Relaxed structures from a DFT study of these cases:
- Fe on Ga's site with added H near the interface of Al2O3 on GaN(0001)
- Fe on Ga's site near the interface of Al2O3 on GaN(0001)

They can include metastable forms and reference structures, such as a clean host or a free molecule. Learned potentials proposed many of the starting structures, and made any amorphous part.

A periodic cell (Al52FeGa74H5N75O79, charge +1, net moment 5 μB), relaxed in r2SCAN:
286
Lattice="11.4785 0 0 -0.4415 11.47 0 -0.3313 -0.3754 23.6772" pbc="T T T"
N 7.86 5.501 0.039
N 0.794 10.091 0.038
N 8.739 2.461 0.111
N 2.524 4.009 0.078
N 10.952 4.79 0.128
N 6.538 0.176 0.232
N 0.335 1.69 0.192
N 4.746 6.269 0.171
N 6.962 8.558 0.152
N 3.903 9.368 0.19
N 1.683 7.066 0.254
N 10.044 7.836 0.295
N 9.155 10.892 0.287
Ga 5.158 1.487 0.669
Ga 2.157 2.198 0.699
Ga 7.353 3.742 0.67
Ga 4.311 4.471 0.748
Ga 2.544 10.631 0.743
Ga 8.299 0.736 0.849
Ga 10.474 3.011 0.768
Ga 1.224 5.247 0.8
Ga 9.574 6.008 0.803
Ga 6.554 6.753 0.77
Ga 3.48 7.576 0.819
Ga 0.342 8.361 0.833
Ga 5.668 9.831 0.824
Ga 10.966 11.34 0.797
Ga 8.683 9.087 0.886
N 5.183 1.445 2.663
N 2.111 2.204 2.674
N 10.502 2.975 2.722
N 7.395 3.732 2.673
N 4.306 4.493 2.712
N 1.227 5.268 2.745
N 6.529 6.79 2.731
N 2.538 10.625 2.711
N 10.954 11.377 2.743
N 8.287 0.695 2.778
N 9.611 6.019 2.755
N 3.435 7.566 2.759
N 0.353 8.334 2.772
N 8.723 9.094 2.812
N 5.646 9.858 2.764
Ga 3.431 0.939 3.338
Ga 5.639 3.218 3.325
Ga 6.506 0.189 3.361
Ga 0.352 1.7 3.354
Ga 8.725 2.489 3.363
Ga 2.548 3.979 3.353
Ga 10.941 4.752 3.38
Ga 7.838 5.501 3.354
Ga 4.762 6.275 3.351
Ga 1.671 7.048 3.392
Ga 10.059 7.806 3.388
Ga 6.954 8.57 3.4
Ga 3.867 9.361 3.368
Ga 0.795 10.115 3.4
Ga 9.178 10.888 3.394
N 6.516 0.182 5.314
N 3.421 0.933 5.307
N 0.345 1.692 5.321
N 8.738 2.471 5.324
N 5.641 3.224 5.29
N 2.538 3.983 5.317
N 10.941 4.749 5.338
N 7.847 5.517 5.31
N 4.758 6.289 5.309
N 1.66 7.044 5.349
N 10.065 7.809 5.347
N 6.965 8.587 5.346
N 3.863 9.358 5.328
N 0.782 10.106 5.353
N 9.184 10.882 5.35
Ga 5.185 1.448 5.938
Ga 7.404 3.738 5.942
Ga 4.314 4.499 5.917
Ga 6.529 6.793 5.942
Ga 3.433 7.564 5.942
Ga 5.634 9.87 5.949
Ga 11.389 -0.084 5.986
Ga 8.285 0.684 5.951
Ga 2.103 2.203 5.963
Ga 10.504 2.965 5.968
Ga 1.223 5.258 5.978
Ga 9.608 6.021 5.955
Ga 0.345 8.324 5.988
Ga 8.742 9.091 5.963
Ga 2.542 10.628 5.972
N 8.286 0.671 7.909
N 5.172 1.449 7.889
N 2.094 2.198 7.931
N 10.513 2.955 7.936
N 7.412 3.738 7.896
N 4.312 4.509 7.865
N 9.604 6.018 7.91
N 6.541 6.811 7.89
N 3.428 7.568 7.897
N 8.763 9.089 7.92
N 5.633 9.88 7.901
N 2.523 10.622 7.944
N -0.077 -0.096 7.966
N 1.216 5.254 7.955
N 0.35 8.32 7.969
Ga 6.505 0.202 8.545
Ga 8.732 2.453 8.532
Ga 5.634 3.234 8.493
Ga 2.575 3.976 8.533
Ga 7.839 5.524 8.548
Ga 4.772 6.294 8.481
Ga 6.976 8.61 8.505
Ga 3.873 9.35 8.527
Ga 3.424 0.94 8.571
Ga 0.346 1.686 8.61
Ga 10.902 4.752 8.569
Ga 1.689 7.042 8.563
Ga 10.051 7.781 8.572
Ga 9.175 10.877 8.558
Fe 0.783 10.091 8.658
N 5.63 3.254 10.42
N 4.784 6.315 10.405
N 7.001 8.659 10.44
N 6.476 0.248 10.496
N 3.404 0.93 10.529
N 8.734 2.452 10.473
N 2.609 3.957 10.498
N 10.875 4.753 10.549
N 7.808 5.527 10.514
N 1.716 6.992 10.549
N 10.052 7.734 10.528
N 3.882 9.357 10.469
N 9.186 10.885 10.512
N 0.339 1.666 10.617
N 0.825 9.98 10.788
Ga 7.384 3.719 11.045
Ga 1.234 5.18 11.003
Ga 10.455 2.958 11.141
Ga 4.381 4.555 11.066
Ga 6.511 6.864 11.067
Ga 3.5 7.575 11.089
Ga 8.774 9.101 11.095
Ga 5.661 9.914 11.059
Ga 8.247 0.684 11.175
Ga 5.154 1.534 11.166
Ga 2.132 2.21 11.212
Ga 2.67 10.633 11.215
Ga 11.276 -0.06 11.302
Ga 9.514 6.001 11.279
Ga 0.311 8.074 11.253
H 0.675 10.082 11.844
H 8.329 0.6 12.705
O 1.102 5.016 12.834
O 6.593 7.392 12.826
O 4.784 1.941 12.937
O 7.312 3.362 12.865
O 4.777 4.78 12.908
O 3.887 7.513 12.887
O 9.094 8.961 12.918
O 5.343 10.002 12.869
O 1.83 2.437 13.041
O 10.388 2.999 13.074
O 9.04 6.133 13.135
O -0.212 10.713 13.053
O 2.579 10.836 13.093
O 0.233 7.83 13.162
Al 5.602 3.31 13.745
Al 8.147 7.674 13.665
Al 0.502 3.583 13.796
Al 5.307 8.386 13.808
Al 8.716 2.908 13.889
Al 4.041 6.069 13.914
Al 4.188 10.898 13.946
Al 0.849 6.358 13.952
Al 10.567 9.181 14.103
Al 1.154 11.163 14.339
Al 2.846 2.405 14.523
O 8.647 1.332 14.742
O -0.283 5.219 14.829
O 2.443 6.189 14.753
O 6.975 8.629 14.845
Al 9.347 5.738 14.923
O 5.53 0.49 15.014
O 4.123 3.597 14.99
O 4.272 9.429 14.974
O 5.093 6.864 15.054
O 9.662 7.637 15.096
O 3.032 0.743 15.217
O 0.402 0.787 15.164
O 6.655 2.986 15.22
O 8.974 4.022 15.181
O 0.703 9.625 15.216
O 9.441 10.258 15.202
O 1.365 3.141 15.349
Al 10.131 0.515 15.383
Al 7.023 1.185 15.596
O 7.536 5.954 15.645
Al 7.961 9.65 15.941
Al 6.507 7.327 16.128
Al 7.458 4.233 16.287
Al 4.501 0.852 16.511
Al 2.435 6.509 16.498
Al 0.626 1.992 16.638
Al -0.145 5.092 16.64
O 7.26 11.106 16.557
Al 4.338 3.972 16.723
Al 4.082 9.172 16.667
O 10.321 1.477 16.836
O 0.743 6.556 16.845
O 2.601 8.232 16.825
O 9.735 5.835 16.949
Al 0.972 9.078 16.882
Al 9.62 7.619 17.033
O 7.97 8.279 17.075
O 6.15 1.452 17.21
O 3.81 2.376 17.279
O 5.333 8.061 17.348
O 5.918 4.536 17.36
O 3.216 5.221 17.406
O 10.757 8.923 17.427
O 0.025 3.582 17.505
O 3.981 10.765 17.461
O 8.501 3.835 17.769
Al 9.542 2.467 18.036
Al 7.143 0.373 18.084
O 1.506 1.392 18.105
O 1.549 9.852 18.462
Al 9.057 5.371 18.697
O 8.49 1.195 18.764
Al 3.306 2.329 18.976
O 9.692 7.23 18.991
Al 5.07 7.684 19.066
Al 10.27 9.324 19.114
Al 1.533 -0.018 19.197
Al 5.889 4.647 19.195
O 5.904 10.801 19.254
O -0.632 11.036 19.306
Al 0.311 3.484 19.384
O 2.137 3.682 19.352
O 10.706 4.974 19.437
Al 2.922 5.33 19.376
O 4.642 6.017 19.412
O 1.663 6.65 19.441
O 3.742 8.819 19.417
O 8.678 10.132 19.352
Al 4.091 10.659 19.367
O 10.561 2.213 19.496
O 3.392 0.608 19.595
Al 1.938 8.454 19.649
Al 9.862 0.514 19.686
O 4.811 3.276 19.666
O 7.531 5.216 19.703
Al -0.204 6.677 19.821
O 6.497 8.101 19.938
Al 7.112 9.694 19.871
O 0.107 8.511 20.076
O 1.579 -0.279 21.133
O 6.73 2.09 21.343
O 0.532 3.636 21.308
O 3.039 5.147 21.301
O 3.973 10.625 21.325
O 9.324 0.637 21.416
O 3.401 2.292 21.546
O 5.801 4.778 21.53
O 2.035 8.65 21.47
Al 5.239 2.944 21.554
O 8.96 3.863 21.58
Al 7.599 5.137 21.649
O 10.777 6.323 21.558
O 7.24 9.764 21.64
Al 3.16 0.462 21.677
O 8.018 6.926 21.727
O 4.826 7.647 21.742
O 10.024 9.268 21.743
Al 0.472 9.597 21.766
Al 8.345 2.139 21.9
Al 2.231 3.65 21.864
Al 10.604 4.524 21.924
Al 6.628 8.074 21.89
Al 4.473 5.901 21.986
Al 3.659 9.007 22.013
Al 9.625 7.532 22.146
Al 8.763 10.484 22.146
H -0.018 1.293 22.848
H 6.243 -0.229 22.888
H 1.349 6.718 22.91
N 5.258 2.869 23.648
N 3.09 0.515 23.651

A periodic cell (Al52FeGa74H5N75O79, net moment 4 μB), relaxed in r2SCAN:
286
Lattice="11.4785 0 0 -0.4415 11.47 0 -0.3313 -0.3754 23.6772" pbc="T T T"
N 7.861 5.499 0.034
N 0.794 10.089 0.029
N 8.739 2.461 0.101
N 2.527 4.009 0.073
N 10.954 4.79 0.115
N 6.962 8.554 0.142
N 6.539 0.174 0.221
N 0.336 1.691 0.182
N 4.75 6.266 0.163
N 1.686 7.063 0.242
N 3.907 9.366 0.183
N 10.046 7.834 0.283
N 9.154 10.891 0.279
Ga 5.161 1.487 0.666
Ga 2.161 2.198 0.689
Ga 7.355 3.74 0.67
Ga 4.313 4.471 0.747
Ga 2.547 10.629 0.733
Ga 8.297 0.737 0.84
Ga 10.473 3.014 0.758
Ga 1.224 5.245 0.793
Ga 9.576 6.005 0.796
Ga 6.556 6.751 0.768
Ga 3.483 7.574 0.811
Ga 0.343 8.356 0.821
Ga 5.671 9.83 0.819
Ga 10.967 11.339 0.788
Ga 8.683 9.082 0.874
N 5.187 1.446 2.654
N 2.118 2.209 2.655
N 10.5 2.981 2.708
N 7.398 3.731 2.67
N 4.309 4.492 2.708
N 1.23 5.265 2.734
N 9.613 6.017 2.745
N 6.532 6.788 2.726
N 3.44 7.564 2.746
N 2.546 10.626 2.696
N 10.955 11.378 2.732
N 8.283 0.699 2.765
N 0.356 8.328 2.756
N 8.721 9.088 2.792
N 5.652 9.858 2.754
Ga 3.434 0.942 3.33
Ga 0.358 1.713 3.331
Ga 5.642 3.218 3.329
Ga 6.505 0.188 3.36
Ga 8.729 2.487 3.366
Ga 2.551 3.98 3.355
Ga 10.944 4.756 3.38
Ga 7.842 5.501 3.356
Ga 4.765 6.275 3.353
Ga 1.677 7.044 3.386
Ga 10.058 7.805 3.378
Ga 6.956 8.569 3.4
Ga 3.873 9.357 3.362
Ga 0.805 10.108 3.377
Ga 9.168 10.883 3.369
N 6.511 0.18 5.31
N 3.425 0.944 5.286
N 0.355 1.709 5.281
N 8.747 2.467 5.327
N 5.647 3.225 5.29
N 2.543 3.986 5.315
N 10.948 4.76 5.334
N 7.851 5.515 5.308
N 4.762 6.289 5.305
N 1.671 7.04 5.33
N 10.059 7.809 5.325
N 6.966 8.586 5.343
N 3.871 9.353 5.309
N 0.802 10.091 5.327
N 9.172 10.875 5.31
Ga 5.183 1.451 5.947
Ga 4.319 4.5 5.923
Ga 6.532 6.793 5.947
Ga 3.435 7.567 5.947
Ga -0.51 11.369 5.863
Ga 8.276 0.675 5.954
Ga 2.106 2.203 5.964
Ga 10.519 2.981 5.971
Ga 7.41 3.737 5.951
Ga 1.232 5.265 5.99
Ga 9.61 6.029 5.966
Ga 0.342 8.307 5.98
Ga 8.746 9.091 5.963
Ga 5.633 9.866 5.959
Ga 2.561 10.635 5.965
H 10.406 0.896 7.433
N 11.096 0.213 7.766
N 8.26 0.671 7.919
N 5.172 1.465 7.893
N 2.112 2.21 7.932
N 10.519 2.991 7.948
N 7.414 3.742 7.9
N 4.319 4.513 7.868
N 9.594 6.026 7.915
N 6.542 6.809 7.891
N 3.434 7.569 7.894
N 0.316 8.249 7.906
N 8.758 9.077 7.917
N 5.637 9.876 7.906
N 2.587 10.665 7.887
N 1.226 5.256 7.963
Ga 8.729 2.462 8.548
Ga 5.638 3.238 8.504
Ga 2.584 3.987 8.546
Ga 4.771 6.3 8.487
Ga 6.97 8.605 8.515
Ga 3.862 9.363 8.542
Ga 6.489 0.206 8.553
Ga 3.428 0.934 8.589
Ga 10.903 4.777 8.582
Ga 7.841 5.527 8.559
Ga 1.682 7.058 8.581
Ga 10.064 7.784 8.592
Ga 9.123 10.831 8.617
Ga 0.398 1.748 8.679
Fe 1.044 9.839 8.75
N 5.637 3.255 10.431
N 4.786 6.321 10.412
N 7 8.662 10.448
N 6.492 0.247 10.504
N 3.405 0.921 10.549
N 8.744 2.45 10.485
N 2.608 3.969 10.511
N 7.819 5.53 10.523
N 10.077 7.747 10.55
N 3.868 9.377 10.49
N 9.225 10.877 10.539
N 0.36 1.637 10.644
N 10.88 4.744 10.56
N 1.702 7.018 10.573
N 0.819 9.998 10.679
Ga 1.231 5.209 11.012
Ga 10.476 2.931 11.149
Ga 7.395 3.719 11.055
Ga 4.384 4.558 11.071
Ga 6.516 6.867 11.073
Ga 3.493 7.587 11.088
Ga 8.782 9.097 11.107
Ga 5.645 9.919 11.062
Ga 8.28 0.669 11.182
Ga 5.155 1.521 11.17
Ga 2.143 2.211 11.23
Ga 2.556 10.609 11.244
Ga 9.538 6.016 11.281
Ga 0.346 8.221 11.291
Ga -0.497 11.26 11.311
H 8.319 0.608 12.714
O 1.101 5.029 12.845
O 6.596 7.383 12.838
O 4.809 1.937 12.942
O 7.321 3.374 12.879
O 4.773 4.779 12.916
O 3.889 7.506 12.892
O 9.082 8.968 12.935
O 5.356 9.991 12.881
O 1.837 2.458 13.065
O 10.393 3.003 13.085
O 9.039 6.13 13.141
O -0.263 10.739 13.127
O 2.575 10.854 13.127
O 0.224 7.855 13.195
Al 5.604 3.312 13.745
Al 8.152 7.673 13.673
Al 0.501 3.596 13.8
Al 5.307 8.373 13.809
Al 8.726 2.903 13.891
Al 4.028 6.064 13.921
Al 4.193 10.882 13.939
Al 0.838 6.376 13.951
Al 10.575 9.218 14.085
Al 1.136 11.163 14.325
Al 2.827 2.421 14.559
O 8.645 1.33 14.755
O -0.294 5.232 14.832
O 2.43 6.199 14.767
Al 9.339 5.734 14.921
O 6.97 8.618 14.86
O 5.52 0.476 15.019
O 4.115 3.61 15.001
O 4.265 9.414 14.977
O 5.088 6.85 15.064
O 9.644 7.623 15.112
O 0.41 0.803 15.187
O 6.645 2.981 15.23
O 8.976 4.014 15.192
O 0.715 9.647 15.245
O 9.44 10.247 15.236
O 3.019 0.774 15.258
Al 10.139 0.505 15.374
O 1.344 3.168 15.378
Al 7.014 1.177 15.595
O 7.531 5.94 15.658
Al 7.955 9.641 15.954
Al 6.502 7.315 16.131
Al 7.459 4.222 16.295
Al 4.484 0.85 16.506
Al 2.42 6.497 16.514
Al 0.614 1.977 16.647
Al -0.159 5.059 16.634
O 7.241 11.095 16.562
Al 4.345 3.973 16.731
Al 4.07 9.161 16.665
O 2.583 8.223 16.849
O 10.313 1.438 16.853
O 0.746 6.49 16.905
Al 0.978 9.116 16.898
O 9.731 5.825 16.968
Al 9.62 7.611 17.025
O 7.968 8.271 17.093
O 6.138 1.447 17.211
O 3.809 2.382 17.29
O 5.921 4.532 17.373
O 3.231 5.223 17.42
O 5.325 8.055 17.351
O 10.771 8.901 17.441
O -0.027 3.552 17.519
O 3.971 10.757 17.461
O 8.497 3.823 17.78
Al 9.552 2.463 18.036
Al 7.136 0.375 18.083
O 1.498 1.402 18.13
O 1.557 9.866 18.481
Al 9.058 5.364 18.701
O 8.482 1.193 18.767
Al 3.299 2.33 18.979
O 9.696 7.228 19.009
Al 5.069 7.68 19.066
Al 10.264 9.304 19.121
Al 1.525 -0.014 19.213
Al 5.891 4.644 19.203
O 8.674 10.126 19.349
O 5.899 10.798 19.253
O -0.636 11.021 19.313
Al 0.305 3.467 19.391
O 2.129 3.685 19.351
Al 2.924 5.327 19.375
O 4.645 6.016 19.426
O 3.744 8.816 19.424
Al 4.085 10.657 19.359
O 10.554 2.198 19.512
O 10.703 4.961 19.46
O 1.672 6.648 19.46
O 3.392 0.61 19.601
Al 9.854 0.501 19.679
O 4.806 3.278 19.673
O 7.532 5.215 19.707
Al 1.941 8.451 19.652
Al -0.195 6.67 19.817
O 6.498 8.096 19.936
Al 7.107 9.691 19.863
O 0.114 8.508 20.08
O 1.577 -0.274 21.138
O 6.728 2.087 21.338
O 0.533 3.621 21.312
O 3.04 5.141 21.302
O 3.975 10.625 21.322
O 9.317 0.63 21.412
O 3.4 2.291 21.546
O 5.804 4.775 21.53
O 2.038 8.655 21.471
Al 5.238 2.943 21.554
O 8.959 3.86 21.576
Al 7.601 5.134 21.65
O 10.787 6.323 21.558
O 7.236 9.761 21.633
Al 3.164 0.462 21.673
O 8.02 6.923 21.723
O 4.827 7.645 21.739
O 10.02 9.266 21.733
Al 0.473 9.595 21.761
Al 8.344 2.135 21.891
Al 2.232 3.647 21.864
Al 10.605 4.523 21.909
Al 6.629 8.07 21.884
Al 4.476 5.899 21.979
Al 3.664 9.007 22.007
Al 9.628 7.528 22.136
Al 8.759 10.479 22.139
H -0.018 1.294 22.837
H 6.241 -0.231 22.877
H 1.353 6.713 22.899
N 3.094 0.514 23.643
N 5.26 2.868 23.644

A periodic cell (Al52FeGa74H5N75O79, net moment 4 μB), relaxed in r2SCAN:
286
Lattice="11.4785 0 0 -0.4415 11.47 0 -0.3313 -0.3754 23.6772" pbc="T T T"
N 7.857 5.492 0.034
N 0.791 10.082 0.033
N 8.737 2.452 0.106
N 2.524 3.999 0.074
N 10.95 4.779 0.114
N 6.959 8.549 0.146
N 6.538 0.168 0.227
N 0.334 1.681 0.185
N 4.748 6.259 0.163
N 1.682 7.056 0.245
N 3.904 9.361 0.186
N 10.041 7.828 0.29
N 9.152 10.885 0.282
Ga 5.158 1.478 0.67
Ga 2.156 2.189 0.696
Ga 7.352 3.732 0.67
Ga 4.31 4.463 0.746
Ga 2.542 10.622 0.741
Ga 8.297 0.728 0.848
Ga 10.472 3.003 0.763
Ga 1.22 5.234 0.79
Ga 9.573 5.995 0.794
Ga 6.553 6.745 0.768
Ga 3.482 7.568 0.809
Ga 0.341 8.351 0.828
Ga 5.667 9.824 0.824
Ga 10.964 11.331 0.795
Ga 8.679 9.08 0.879
N 5.184 1.435 2.658
N 2.111 2.194 2.664
N 10.5 2.964 2.714
N 7.393 3.72 2.669
N 4.306 4.484 2.707
N 1.225 5.25 2.729
N 9.607 6.001 2.741
N 6.529 6.781 2.727
N 3.44 7.556 2.744
N 2.537 10.615 2.705
N 10.953 11.367 2.737
N 8.285 0.686 2.774
N 0.351 8.32 2.764
N 8.716 9.087 2.798
N 5.646 9.85 2.759
Ga 3.431 0.93 3.336
Ga 5.638 3.208 3.329
Ga 6.505 0.179 3.367
Ga 0.353 1.692 3.353
Ga 8.725 2.477 3.367
Ga 2.548 3.967 3.352
Ga 10.94 4.74 3.379
Ga 7.835 5.489 3.354
Ga 4.762 6.266 3.353
Ga 1.679 7.027 3.37
Ga 10.045 7.79 3.365
Ga 6.952 8.562 3.403
Ga 3.867 9.349 3.366
Ga 0.793 10.104 3.4
Ga 9.176 10.877 3.393
N 6.515 0.173 5.317
N 3.422 0.928 5.292
N 0.35 1.686 5.308
N 8.739 2.459 5.324
N 5.641 3.215 5.289
N 2.544 3.971 5.309
N 10.941 4.739 5.333
N 7.84 5.502 5.304
N 4.758 6.282 5.307
N 1.675 7.012 5.311
N 10.038 7.785 5.308
N 6.963 8.579 5.346
N 3.865 9.344 5.316
N 9.181 10.87 5.339
N 0.779 10.082 5.351
Ga 5.183 1.439 5.946
Ga 7.403 3.724 5.948
Ga 4.315 4.491 5.922
Ga 6.529 6.786 5.946
Ga 3.429 7.558 5.943
Ga 0.332 8.272 5.902
Ga 11.386 -0.091 5.987
Ga 8.287 0.67 5.964
Ga 2.106 2.192 5.968
Ga 10.508 2.952 5.975
Ga 1.227 5.239 5.978
Ga 9.6 6.005 5.956
Ga 8.745 9.082 5.966
Ga 5.63 9.861 5.961
Ga 2.546 10.62 5.971
N 0.28 8.048 7.833
N 11.35 -0.031 7.919
N 8.286 0.662 7.917
N 5.192 1.463 7.894
N 2.106 2.205 7.929
N 10.508 2.966 7.937
N 7.412 3.728 7.897
N 4.319 4.512 7.869
N 9.578 5.987 7.907
N 6.542 6.809 7.892
N 3.422 7.571 7.897
N 8.771 9.085 7.92
N 5.637 9.872 7.909
N 2.61 10.659 7.897
N 1.222 5.22 7.952
H 0.496 9 8.158
Ga 8.735 2.443 8.541
Ga 5.641 3.238 8.506
Ga 2.583 3.968 8.544
Ga 4.772 6.301 8.486
Ga 6.98 8.614 8.513
Ga 3.86 9.362 8.547
Ga 6.511 0.197 8.554
Ga 3.455 0.962 8.593
Ga 0.343 1.714 8.634
Ga 10.899 4.749 8.576
Ga 7.827 5.508 8.557
Ga 1.706 6.99 8.577
Ga 10.005 7.738 8.589
Ga 9.198 10.878 8.584
Fe 0.929 10.658 8.847
N 5.637 3.26 10.433
N 4.784 6.324 10.41
N 6.998 8.665 10.446
N 6.493 0.249 10.504
N 8.741 2.456 10.481
N 2.604 3.976 10.509
N 7.816 5.534 10.521
N 10.071 7.754 10.536
N 3.859 9.378 10.491
N 9.225 10.892 10.535
N 3.415 0.932 10.56
N 0.344 1.652 10.645
N 10.875 4.751 10.554
N 1.7 7.028 10.554
N 0.815 10.034 10.685
Ga 1.225 5.215 11.007
Ga 10.47 2.939 11.15
Ga 7.395 3.722 11.056
Ga 4.38 4.56 11.071
Ga 6.515 6.871 11.07
Ga 3.492 7.589 11.089
Ga 8.78 9.114 11.095
Ga 5.643 9.922 11.059
Ga 8.283 0.672 11.178
Ga 5.163 1.527 11.179
Ga 2.129 2.216 11.22
Ga 0.345 8.245 11.249
Ga 9.536 6.022 11.279
Ga 2.565 10.616 11.263
Ga -0.521 11.289 11.354
H 8.314 0.624 12.713
O 1.099 5.04 12.838
O 6.593 7.387 12.835
O 7.322 3.383 12.882
O 4.77 4.781 12.915
O 3.884 7.507 12.891
O 9.083 8.973 12.926
O 5.351 9.992 12.878
O 4.818 1.936 12.951
O 1.838 2.467 13.062
O 10.392 3.012 13.088
O 9.038 6.137 13.136
O -0.267 10.75 13.149
O 2.576 10.855 13.138
O 0.226 7.867 13.167
Al 5.606 3.317 13.748
Al 8.15 7.681 13.665
Al 0.503 3.605 13.797
Al 5.304 8.374 13.808
Al 8.726 2.906 13.893
Al 4.025 6.065 13.921
Al 0.835 6.391 13.939
Al 4.197 10.885 13.944
Al 10.573 9.217 14.084
Al 1.139 11.163 14.343
Al 2.826 2.425 14.557
O 8.648 1.333 14.759
O -0.293 5.244 14.828
O 2.425 6.205 14.763
Al 9.339 5.739 14.917
O 6.97 8.621 14.857
O 5.523 0.476 15.025
O 4.114 3.615 15.002
O 4.268 9.415 14.978
O 5.086 6.853 15.062
O 9.648 7.628 15.107
O 0.415 0.801 15.205
O 6.646 2.984 15.233
O 8.977 4.019 15.193
O 0.716 9.638 15.248
O 9.439 10.249 15.237
O 3.021 0.778 15.26
Al 10.141 0.507 15.38
O 1.342 3.172 15.374
Al 7.016 1.18 15.599
O 7.531 5.944 15.657
Al 7.954 9.644 15.954
Al 6.501 7.318 16.13
Al 7.459 4.226 16.295
Al 4.486 0.852 16.51
Al 2.419 6.5 16.511
Al -0.157 5.068 16.632
O 7.241 11.096 16.566
Al 0.614 1.986 16.652
Al 4.343 3.975 16.733
Al 4.072 9.163 16.667
O 10.31 1.449 16.855
O 0.744 6.504 16.903
O 2.587 8.223 16.851
Al 0.977 9.105 16.901
O 9.731 5.829 16.968
Al 9.62 7.614 17.024
O 7.967 8.273 17.09
O 6.138 1.45 17.215
O 3.808 2.383 17.291
O 5.92 4.535 17.375
O 3.226 5.224 17.419
O 5.327 8.055 17.352
O 10.767 8.904 17.443
O -0.016 3.563 17.52
O 3.972 10.758 17.463
O 8.495 3.826 17.781
Al 9.542 2.462 18.041
Al 7.133 0.373 18.086
O 1.497 1.406 18.136
O 1.555 9.862 18.482
Al 9.057 5.366 18.702
O 8.479 1.191 18.772
Al 3.295 2.327 18.98
O 9.694 7.228 19.011
Al 5.068 7.678 19.067
Al 10.262 9.303 19.124
Al 1.524 -0.016 19.215
Al 5.889 4.641 19.205
O 5.897 10.795 19.256
O -0.638 11.021 19.314
Al 0.304 3.468 19.39
O 2.129 3.685 19.354
Al 2.921 5.326 19.377
O 4.642 6.013 19.428
O 3.742 8.813 19.426
O 8.672 10.124 19.354
Al 4.083 10.655 19.362
O 10.551 2.2 19.511
O 10.698 4.961 19.464
O 1.668 6.647 19.462
O 3.39 0.606 19.602
Al 9.853 0.501 19.682
O 4.805 3.273 19.674
O 7.531 5.214 19.709
Al 1.939 8.449 19.655
Al -0.199 6.669 19.822
O 6.496 8.093 19.938
Al 7.105 9.688 19.867
O 0.111 8.507 20.084
O 1.574 -0.279 21.141
O 6.726 2.08 21.341
O 0.531 3.618 21.312
O 3.037 5.138 21.304
O 3.973 10.622 21.326
O 9.317 0.627 21.415
O 3.398 2.285 21.548
O 5.801 4.769 21.529
O 2.037 8.651 21.474
Al 5.236 2.937 21.555
O 8.955 3.854 21.578
O 10.784 6.32 21.563
O 7.233 9.758 21.637
Al 3.16 0.456 21.678
Al 7.598 5.13 21.651
O 8.018 6.919 21.727
O 4.825 7.641 21.742
O 10.018 9.261 21.738
Al 0.47 9.59 21.765
Al 8.341 2.129 21.896
Al 2.23 3.642 21.864
Al 10.602 4.517 21.908
Al 6.627 8.067 21.887
Al 4.474 5.894 21.979
Al 3.662 9.003 22.011
Al 9.625 7.524 22.142
Al 8.757 10.476 22.142
H -0.019 1.283 22.841
H 6.243 -0.238 22.884
H 1.346 6.709 22.902
N 3.09 0.506 23.649
N 5.257 2.86 23.645
